Q: What does HSE06 give for ZnMoO4 [P21/c, #14]?
A: The computed minimum direct band gap is 5.968 eV.
In the lab, ZnMoO4 (wolframite, P2/c) shows a band gap of 3.22 eV.

Q: What does r2SCAN+D3(BJ)-ATM give for a chlorine-on-carbon substitution in AgBC4N4 [P-43m, #215] (1 of 12 replaced)?
A: The substitution energy is 2.7 eV.

Q: What does HISS give for Ba2TiRuO6 [Cmmm, #65]?
A: The largest atomic spin magnetic moment is 1.322 μ_B.

Q: What does r2SCAN give for a neutral Mg vacancy (next to 5 Al, 5 Mg and 2 Sr) in SrMg7Al5 [Cm] (26-atom cell)?
A: The average outward relaxation of the first-neighbor shell around the defect is -0.035 Å and the maximum host-atom displacement Δr_max is 0.065 Å.

Task: estimate the r2SCAN+rVV10 result for CaLa2Bi9 [P4/mmm, #123].
Answer: electronic DOS in a window of about ±0.4 eV centered on the Fermi energy 0.529 states/eV per atom

Q: What does WC give for Ag2InGaGeO6 [C2, #5]?
A: The volume is 14 Å³/atom.

Task: estimate the PET-MAD-S 1.6 (machine-learned potential) result for the (101) face of Nb5S4 [I4/m, #87] (film thickness 12.5 Å).
Answer: specific surface energy 1.5 J/m^2

Task: estimate the SG4 result for Sn3PtTe8 [P-3m1, #164].
Answer: E_form -0.2 eV per atom